Computed values

formula; system; method; remark; lowest segregation energy, referenced to a substitutional site in bulk Cu (negative values favour segregation) [eV]
lead at the Σ9 (221)[1-10] symmetric tilt grain boundary in fcc copper; 1 solute atom per 0.77 nm²; GGA-PBEsol; the same calculation in r2SCAN missed its lab check; -0.58